DFT results

| Compound | Space group | Case | Functional | Remark | Result |
|---|---|---|---|---|---|
| CH₃CHNCH₃ adsorbed on Si-terminated MnP-type RhSi(011) (axes b < a < c) | - | - | rev-vdW-DF2 | this method missed its lab check | ΔE_ads (negative for stable adsorption) -1.58 eV; formation energy referenced to gas-phase CH₄, NH₃ and H₂ 1.88 eV |
| amorphous SiO₂ surface with an OH density of 4.1 nm⁻² | - | reaction [C2H3O2]* + Hf(MeCp)2Me2 → Me* + [C2H3O2]Hf(MeCp)2Me (Hf(MeCp)2Me2 = dimethylbis(methylcyclopentadienyl)hafnium) at a full inhibitor layer of acetic acid (bound by AcOH + OH* → C2H3O2* + H2O; 3.4 per nm²), 1.45 nm² supercell | optB88-vdW//r²SCAN+rVV10 | not checked against measurements; one patch of a glass that a learned potential made; the slab has a lower form | energy of the adsorbed products relative to the separated reactants -1.78 eV |
| reaction (CH3)2NNH2* → N(CH3)2* + NH2* on Ru(0001) precovered with 1.9 (EtCp) per nm² | - | surface cell area 1.59 nm² | r²SCAN+rVV10//rev-vdW-DF2 | the same calculation in rev-vdW-DF2 missed its lab check on clean surfaces' barriers | activation energy from the adsorbed reactant 0.32 eV |
| InGaZnO4 | P2/m | Li on Zn's site next to interstitial H, Ga and Zn ordered in rows, charge +1, spin 1/2, about C1 symmetry, nucleus: Ga with 5 O at 1.85 to 2.10 Å, 1.98 Å from the atom with the most spin | r²SCAN on HSE06 geometries | the isotropic part lacks core polarization; in a test radical the isotropic part was over 25% off the all-electron value | Fermi contact term for ⁶⁹Ga -53.9 MHz; anisotropic part (A∥ − a_iso)/2 of the ⁶⁹Ga hyperfine interaction -1.06 MHz |
| Ti₆Ge₅ | Ibam | DFT-r2SCAN optimised structure, c_0 < a_0 < b_0 | hybrid DFT (HSE06) | - | v_F (Fermi-surface average) 2.30 ×10⁵ m/s |
| wurtzite GaN | P63mc | interstitial Ru, net spin 1 μB at charge +1 and 0 μB at charge 0, in a metastable form at charge +1 | DFT (r2SCAN) | one charge is never the lowest (negative U); the spin is unsure; this method missed its lab check | donor level (+1/0) above E_v 1.81 eV; donor level (+1/0) below E_c 0.56 eV |
| AlN(101̄0) slab, initially bare, with H surface coverage of 6.5 atoms per square nanometre | - | removal of one surface atom as NH3(g), 0.93 nm² surface cell | r²SCAN+rVV10 | not checked against measurements; an upper bound | removal energy at the easiest site found, with any ligands taken from the surface 6.06 eV |
| aqueous cleavage of the Si-N bond of Si(SiH3)2(NH2)-NHSiH3 (a cluster model of silicon-rich nitride) by acid hydrolysis with H3O⁺ | - | associative pathway, 3 additional explicit waters, etchant concentration 1 mol/L | ωB97M-V/SMD//B3LYP-D4 | this method missed its lab check; no saddle was found, so a constrained structure stands in for it | electronic energy of TS3 (Si-N bond cleavage) relative to the separated reactants -81.5 kJ/mol |
| gas-phase DEA reaction SiHF₂ + e⁻ → SiF₂⁻ + H | - | - | B2GP-PLYP-D3(BJ)//ωB97X-D3(BJ) | not checked against measurements | thermochemical reaction threshold ΔE(0 K) 1.48 eV |
| reaction Ir(hfac)(CO)* → Ir(hfac)* + CO* on Ir(111) | - | hfac: hexafluoroacetylacetonate | r²SCAN+rVV10//rev-vdW-DF2 | the same calculation in rev-vdW-DF2 missed its lab check | activation energy from the adsorbed reactant 0.65 eV |
| Cu | Fm3̄m | tin impurity atom on the (100) facet, unreconstructed vicinal (9 1̄ 1) surface, steps along [011], terrace width 11.4 Å, one Sn atom per 7.6 Å of step length | RPBE on rescaled PBEsol geometries | not checked against measurements | energetic preference for the best step site over the best terrace site (positive for accumulation at steps) 0.10 eV; change in step formation energy per unit length when Sn moves from a terrace site to a step site -12 meV/Å; log10 enrichment factor of the preferred step site over the preferred terrace site from dilute-limit Boltzmann statistics at 25 °C 1.6; log10 enrichment factor of the preferred step site over the preferred terrace site from dilute-limit Boltzmann statistics at 200 °C 1.0; log10 enrichment factor of the preferred step site over the preferred terrace site from dilute-limit Boltzmann statistics at 400 °C 0.7 |
| TiSi₂ | Fddd | Ge interstitial defect | PBEsol on r²SCAN geometries | not checked against measurements; it pushes an atom of Si off its site | solution energy of Ge relative to bulk Ge 2.65 eV |
| cyclic adsorbate cyclo[C(CH₂CH₃)CH₂CH₂CH₂CH₂] on a Mo(110) slab | - | - | rev-vdW-DF2 | - | q_Bader(ads) -0.45 e; Δφ on adsorption at 1.12 nm² per adsorbate -1.12 eV; harmonic ν_max of the adsorbate 3014 cm⁻¹ |
| deprotonation of aqueous C₇H₄NO₄⁻ to give C₇H₃NO₄²⁻ and H⁺ | - | ligand, in any protonation state: dipicolinate | PBE0-D3(BJ)/SMD//B3LYP-D4 with 12 explicit outer waters | the method's mean absolute error on like measurements is 1.6 log units; a structure keeps a stray imaginary mode | acidity constant pK_a at 25 °C 5.0 |
| P21/c Hf₀.₅Zr₀.₅O₂ with 6.25% of the cations replaced by Sc, charge-balanced by O vacancies at 1.56% site concentration | - | zero external stress, random alloy modelled by one Hf₁₅Zr₁₅Sc₂O₆₃ SQS | DFT (r2SCAN) | not checked against measurements | theoretical energy band gap (counting any defect levels) 3.96 eV |
| a-GaZnO (Ga:Zn = 5:1) | - | Ga atom (bonded to 4 O at 1.84 to 1.87 Å) (the higher in coupling of 2 such), quenched sample no. 2, free of defects | HSE06 on r²SCAN geometries | such values missed their lab check; a learned potential made the glass | ⁷¹Ga QCC (C_Q) 14.0 MHz |
| a-InGaO (In:Ga = 2:1) | - | O atom (bonded to 3 In and 1 Ga; 3.23 Å from the defect) at an O vacancy (charge 0; the missing O was bonded to 1 In and 2 Ga; nearest metals Ga at 2.0 Å, In at 2.1 Å, Ga at 2.3 Å, In at 2.4 Å and In at 3.2 Å) | DFT (r2SCAN) | such values missed their lab check; a learned potential made the glass | C_Q(¹⁷O) -2.21 MHz; asymmetry η_Q of the quadrupole coupling tensor 0.82 |
| the third transition state in the aqueous cleavage of the Si-Si bond of SiH(SiH3)2-SiH3 (a cluster model of silicon) by NH2O⁻ | - | 3 further explicit waters, etchant at 1 mol/L, associative path; at this point: Si-O forms and H transfer | ωB97M-V/SMD//B3LYP-D4 | - | intrinsic atomic orbital (IAO) charge on the Si center 0.65 e; q_IAO(leaving Si) -0.03 e; Si-O Wiberg bond order (forming bond) 0.22 |
| t-phase Hf₀.₅Zr₀.₅O₂ (P42/nmc) with 6.25% Co (cation-site basis) and 3.12% compensating O vacancies (O-site basis) | - | zero external stress, random alloy modelled by one Hf₁₅Zr₁₅Co₂O₆₂ SQS | hybrid DFT (HSE06) | not checked against measurements; the tetragonal cell is distorted, and is tetragonal only on average | mean optical dielectric constant 4.52 |
| β-Si3N4(0001) with 6.0 NH2 and 6.0 NH per nm² | - | band of the Si-N stretch of NH2 bonded to Si (mixed with the bend of CH bonded to two C and Hf; motion of the slab's own bonds; one mode per cell) at the reacting site after the step N-H* + Hf(MeCp)2Me(OMe) → N-Hf(MeCp)2(OMe)* + CH4, 1.5 nm² cell | r²SCAN+rVV10 | such values missed their lab check in r2SCAN+rVV10; the product may have lower forms | harmonic vibrational wavenumber ν̃ 836 cm⁻¹ |
| bare TiN(100) | - | bis(ethylbenzene)molybdenum adsorbed on a full inhibitor layer of trimethoxy(propyl)silane (bound by Si(nPr)(OMe)3 → SiC5H13O2* + CH3O*; 1.7 per nm²), 1.78 nm² cell, gas at 10 Pa | transition-state theory on r²SCAN+rVV10 | not checked against measurements; with estimated vibrations | log₁₀ of the equilibrium fractional surface coverage of the undissociated molecule at 250 °C, reactions excluded -9.3 |
| gas-phase reaction cyclo[C(CH3)(SiI3)CHCHCHCH] → cyclo[C(CH3)(SiI2)CHCHCHCH] + I | - | - | optB88-vdW//PBE0-D3(BJ) | not checked against measurements | molar enthalpy of reaction at 298 K 267.6 kJ/mol |
| Si(100)-(2×1) with the dangling bond of each dimer atom saturated by H | - | band of the bend of SiH bonded to three Si (2 modes per cell) at the reacting site before the step Si-H* + BCl3 → Si-BCl2* + HCl, cell area 1.2 nm² | DFT (PBEsol) | not checked against measurements | IR intensity per cell from the dynamic dipole normal to the surface 0.2 km/mol |
| single Ti-for-Mo substitution 5.0 Å under the terminating Si plane of tetragonal MoSi₂(112) | - | - | RPBE on rescaled rev-vdW-DF2 geometries | the same calculation in rev-vdW-DF2 missed its lab check on pure metals | reaction energy ΔE for host + Ti(s) → Ti-substituted host + Mo(s) 0.47 eV |